cobalt metal (Co) (P6_3/mmc, no. 194), (20-21) facet, unreconstructed, terrace ending in a close pair of planes, vicinal to (10-11), second lowest-energy edge termination in PBEsol, whose least coordinated atom is Co with 6 neighbours; RPBE on rescaled PBEsol geometries (remark: not checked against measurements); E_surf: 2.38 J/m^2; vs expt.: Co (phase not stated): mean surface energy = 2.282 J/m² (high temperature, printed temperature unit doubtful)
the aqueous reaction HF + In(OH)2(OInCl2(H2O))(H2O) → InFCl2(H2O) + In(OH)3(H2O), undissociated molecules at 1 mol/L in pure water, no explicit solvent; ωB97M-V/C-PCM//B3LYP-D4 (remark: checked against only a few measurements); Gibbs free energy of reaction at 25 °C: 13.4 kJ mol⁻¹
isolated N atom on free-standing 1L h-BN with a hexagonal six-atom pore whose 6 rim atoms are each bonded to one H; RPBE-D3(0) on r2SCAN+rVV10 geometries (remark: r2SCAN+rVV10 missed the one such barrier measured; changing places with one of the sheet's atoms may be far easier; partly strain, at r2SCAN+rVV10's lattice constant); TS energy for crossing the sheet (free-atom reference): 0.46 eV; energy of the penetration transition state referenced to ½ N2: 5.49 eV; saddle-point energy for passage through the sheet, relative to the pristine-sheet adatom: 0.88 eV
hydroxylated (0001) surface of hexagonal La2O3 with 10.0 OH groups per nm², O atom (in C7H12HfNO; bonded to H and Hf, and to La of the surface; accepting an H bond from O) of the adsorbed product of the step O-Hf(C5H5)(NMe2)2* + H2O → O-Hf(C5H5)(NMe2)(OH)* + HNMe2 (earlier: HfCp(NMe2)3 binds at O-H and loses NMe2 as HNMe2), coverage 0.83 per nm²; PBEsol ΔSCF on r2SCAN+rVV10 geometries (remark: its lab check passed, but had no case like this; one of several forms of this termination; the surface is metastable, as it has a lower form; the substrate's O line converged slowly; the product may have lower forms; a little less sure, as it converged slowly); O 1s relative binding energy (substrate line set to zero): 2.71 eV
OH-terminated α-Al2O3(0001) with 15.3 bridging OH nm⁻², band of the Al-O stretch of OH bonded to two Al and Zn (one mode per cell) at the reacting site after the step O-SiMe3* + ZnEt2 → O-ZnEt* + SiMe3Et (earlier: SiMe3(NMe2) binds at O-H and loses NMe2 as HNMe2), 1.4 nm² cell; rev-vdW-DF2 (remark: the product may have lower forms); average length of the stretching bonds: 1.828 Å
the reaction cyclo[CH(O)CHCHCHCH]* + O* → cyclo[CCHCH(O)CHCH]* + OH* on Ir(100); rev-vdW-DF2 (remark: this method missed its lab check; the barrier may be too low, as DFT didn't follow the whole path); activation barrier with respect to the separately adsorbed reactants: 1.23 eV
initially clean asymmetric-dimer Si(100)-p(2×2) with Br added to a coverage of 8.5 × 10¹⁴ atoms/cm², recoil ejection of Br from the surface, kick along the outward normal to the Br atom, which has 1 Br-Si bond to the surface and is outermost, 1.18 nm² cell at 0 K; r2SCAN molecular dynamics (remark: this method missed its lab check on differences between elements' cohesive energies; from the kinematics of one elastic head-on hit from behind, so not a sputtering threshold); E_min for He ions to deliver the threshold recoil: 19.7 eV; E_min for Ne ions to deliver the threshold recoil: 5.56 eV; E_min for Ar ions to deliver the threshold recoil: 4.03 eV; E_min for Kr ions to deliver the threshold recoil: 3.58 eV; E_min for Xe ions to deliver the threshold recoil: 3.81 eV; electron energy Ee required to produce the threshold recoil in a head-on elastic collision: 117 keV
rutile stannic oxide (P4_2/mnm, no. 136), manganese atom occupying a tin lattice site (Mn_Sn), neutral, 3 unpaired electrons, 1e20 defects/cm³; PBEsol (partly with r2SCAN force constants) + T-matrix and Boltzmann transport (remark: the same calculation in r2SCAN missed its lab check; leaves out scattering by the defect's spin or reorientation); average phonon-defect scattering rate at 1.5 THz due to force-constant changes only: 0.15 ns⁻¹; average phonon-defect scattering rate at 2 THz due to force-constant changes only: 0.68 ns⁻¹; average phonon-defect scattering rate at 3 THz due to force-constant changes only: 17 ns⁻¹; average phonon-defect scattering rate at 4 THz due to force-constant changes only: 30 ns⁻¹; average phonon-defect scattering rate at 6 THz due to force-constant changes only: 29 ns⁻¹; average phonon-defect scattering rate at 8 THz due to force-constant changes only: 67 ns⁻¹
AlCp adsorbed on Al/Cu-terminated η2-CuAl(001) (axes b < c < a); rev-vdW-DF2; change in zero-point vibrational energy (ZPVE) upon adsorption: 0.02 eV; Bader net charge Q_ads: 0.06 e; adsorption-induced work function shift Δφ for a surface area of 1.23 nm² per adsorbate: -0.09 eV; highest harmonic vibrational frequency of the adsorbate: 3154 1/cm
gas-phase protolysis Cu(hfac)(cod) + HI → Cu(cod)I + Hhfac, Hhfac: hexafluoroacetylacetone (enol), cod: 1,5-cyclooctadiene, hfac: hexafluoroacetylacetonate; transition-state theory with Eckart tunneling on ωB97M-V//ωB97X-D3(BJ) (remark: this method missed its lab check on rates); log10 of the high-pressure-limit rate constant (cm³ molecule⁻¹ s⁻¹) at 100 °C: -15.4; log10 of the high-pressure-limit rate constant (cm³ molecule⁻¹ s⁻¹) at 200 °C: -15.0; log10 of the high-pressure-limit rate constant (cm³ molecule⁻¹ s⁻¹) at 300 °C: -14.8; log10 of the high-pressure-limit rate constant (cm³ molecule⁻¹ s⁻¹) at 400 °C: -14.6
Ti(NMe2)4 adsorbed on hydroxylated β-Ga2O3(010), with 5.8 terminal OH and 5.8 bridging OH per nm², coverage 0.73 per nm², intact; ωB97M-V//r2SCAN+rVV10 (remark: not checked against measurements; partly dissociated, with a bond stretched by over 18%; at best metastable, as a reacted form is lower in r2SCAN+rVV10); E_slab+ads − E_slab − E_ads,free: -1.29 eV
reaction Ni(tmeda)Cl* → Ni(tmeda)* + Cl* on Al-terminated Ni2Al3(10-11), tmeda: tetramethylethylenediamine; optB88-vdW//rev-vdW-DF2 (remark: the same calculation in rev-vdW-DF2 missed its lab check); activation barrier relative to the adsorbed reactant: 0.21 eV
4H-SiC(000-1):H (1 H per top C), etch step H2O2(g) → H2O (near the surface, with no covalent bond to it) + O (on the site's neighbour Si and a further C), with the surface's Si-C parted (the first reaction of H2O2 near the C-Si back bond of (*Si)3CH), 0.98 nm² cell; r2SCAN+rVV10 (remark: a structure isn't fully relaxed; on the hexagonally stacked one of this polytype's two terraces; charges from the smooth valence density); QTAIM charge of the reacting Si atom in the transition state: 2.78 e; QTAIM charge of the reacting C atom in the transition state: -2.15 e
amorphous ternary oxide containing gallium and zinc in a mole ratio of 1 to 5, O atom (of a hydroxyl; neighbours Zn at 1.94 Å (which has 4 O), Zn at 2.08 Å (4 O), Zn at 2.12 Å (4 O); H at 0.967 Å; 0.97 Å from the defect) at interstitial H (charge +1; as a hydroxyl; nearest metals Zn at 2.4 Å, Zn at 2.6 Å, Zn at 2.6 Å, Zn at 2.6 Å and Zn at 2.7 Å), 1 eV broadening, energy scale calibrated to ZnO's measured peak; r2SCAN with a full core hole (remark: not checked against measurements; a learned potential made the glass); oxygen K-edge photoabsorption cross section at peak 1 of 3: 0.98 Mb; X-ray absorption cross-section σ at the 2nd of 3 O K-edge peaks: 1.39 Mb; σ_abs at the 3rd of 3 O K-edge peaks: 0.47 Mb
amorphous mixed oxide of indium, gallium and zinc in the atomic proportions 10:1:1, O atom (bonded to 3 In and 1 Ga; 3.76 Å from the defect) at an O vacancy (charge 0; the missing O was bonded to 4 In; nearest metals In at 1.4 Å, In at 2.1 Å, In at 2.2 Å, In at 2.5 Å and In at 3.8 Å); r2SCAN (remark: not checked against measurements; a learned potential made the glass; it may ionize in a larger cell; with the core hole its sign may differ); O 1s XPS binding energy shift (initial-state approximation) referenced to the mean of all O sites in the defect-free film: 0.47 eV; ΔEB(O 1s, initial state) with respect to the same site in the defect-free cell: 0.02 eV
monoclinic HfO2 (P21/c), B on Hf's site, charge +3, B relaxed off the site, like an interstitial beside a vacancy; PBEsol; B–O distance (4th nearest O among the neighbors of B and of its original site): 1.89 Å; k_stretch(B–O) for the 4th closest O to B among those adjacent to it or to its initial site: -3.0 eV/Å²; B–O distance (5th nearest O among the neighbors of B and of its original site): 2.67 Å; k_stretch(B–O) for the 5th closest O to B among those adjacent to it or to its initial site: 0.5 eV/Å²; B–O distance (6th nearest O among the neighbors of B and of its original site): 2.78 Å; k_stretch(B–O) for the 6th closest O to B among those adjacent to it or to its initial site: 0.2 eV/Å²